Relaxed structures from a DFT study of the reaction TiF4* → TiF3* + F* on Si-terminated C54-TiSi2(111) precovered with 3.7 N(CH3)2 per nm²

They can include metastable forms and reference structures, such as a clean host or a free molecule. Learned potentials proposed many of the starting structures, and made any amorphous part.

A slab (C10H30N5Si48Ti24), relaxed in rev-vdW-DF2 with the first 30 atoms held:
117
Lattice="11.8869 0 0 -3.2621 11.4608 0 0 0 25" pbc="T T F"
Si 0.07 2.651 6
Si 6.014 2.651 6
Si 2.945 6.471 6
Si 8.889 6.471 6
Si -0.123 10.292 6
Si 5.82 10.292 6
Si 3.042 1.896 6.934
Si 8.986 1.896 6.934
Si -0.026 5.716 6.934
Si 5.917 5.716 6.934
Si 2.849 9.536 6.934
Si 8.792 9.536 6.934
Ti 5.072 0.384 7.256
Ti 11.016 0.384 7.256
Ti 2.004 4.204 7.256
Ti 7.947 4.204 7.256
Ti -1.065 8.024 7.256
Ti 4.879 8.024 7.256
Ti -0.968 3.448 8.19
Ti 4.975 3.448 8.19
Ti 1.907 7.269 8.19
Ti 7.85 7.269 8.19
Ti -1.162 11.089 8.19
Ti 4.782 11.089 8.19
Si 1.062 1.936 8.512
Si 7.005 1.936 8.512
Si 3.937 5.757 8.512
Si 9.88 5.757 8.512
Si 0.868 9.577 8.512
Si 6.812 9.577 8.512
Si 4.004 1.208 9.447
Si 9.923 1.188 9.442
Si 6.862 5.014 9.444
Si 0.935 5.035 9.46
Si 3.804 8.841 9.463
Si -2.145 8.85 9.461
Si 8.873 3.45 9.708
Si 2.926 3.46 9.747
Si -0.151 7.277 9.736
Si 5.805 7.266 9.72
Si 2.746 11.087 9.726
Si 8.671 11.107 9.701
Si -0.013 2.721 10.595
Si 5.904 2.699 10.58
Si 2.848 6.521 10.574
Si 8.771 6.563 10.585
Si -0.246 10.334 10.56
Si 5.676 10.328 10.587
Ti 2.022 1.181 11.093
Ti 7.951 1.183 11.142
Ti -1.088 5.007 11.099
Ti 4.876 4.994 11.11
Ti 7.727 8.854 11.132
Ti 1.787 8.835 11.176
Ti 10.872 0.327 11.88
Ti 4.987 0.404 11.885
Ti 7.836 4.171 11.887
Ti 4.802 8.073 11.895
Ti 1.915 4.191 12.01
Ti -1.199 8.048 11.973
Si 4.019 2.717 12.206
Si 9.921 2.692 12.194
Si 0.823 6.518 12.162
Si 6.798 6.527 12.215
Si -2.154 10.394 12.216
Si 3.742 10.367 12.249
Si 0.373 2.21 12.93
Si 9.155 6.12 12.922
Si 3.17 6.4 12.943
Si 0.124 10.088 13.065
Si 6.331 2.437 13.158
Si 6.011 10.207 13.194
N -2.106 7.414 14.048
N 1.202 3.308 14.119
H 7.898 8.409 14.069
H 2.799 1.936 14.428
H -0.499 4.529 14.36
H -0.205 6.629 14.579
H 2.228 9.033 14.593
C 8.748 8.215 14.731
N 0.432 10.109 14.808
N 6.52 2.327 14.89
H 8.056 3.761 14.925
N 6.012 10.116 14.945
C 2.243 2.707 14.977
C 0.324 4.128 14.963
H 4.695 8.48 15.041
H 9.174 9.182 15.041
H 10.58 0.29 15.127
H 5.052 0.853 15.114
C -1.086 7.067 15.056
H 2.954 3.488 15.299
H -1.33 11.153 15.276
H 0.903 4.961 15.397
C 1.588 9.447 15.387
C 7.473 3.139 15.621
H 8.379 7.68 15.627
H -0.771 7.989 15.56
C 5.734 1.456 15.732
C 5.284 9.125 15.711
H -0.101 3.527 15.79
H -1.491 6.369 15.815
C -0.459 10.708 15.78
C 6.77 11.04 15.766
H 1.785 2.248 15.873
H 1.281 8.611 16.049
H 2.193 10.144 15.994
H 8.18 2.505 16.193
H 6.384 0.764 16.304
H 6.963 3.812 16.34
H 5.972 8.475 16.289
H 3.31 0.04 16.365
H 9.366 0.159 16.436
H 4.593 9.603 16.434
H 7.504 10.509 16.407
H 5.133 2.03 16.468
H -0.828 9.958 16.509
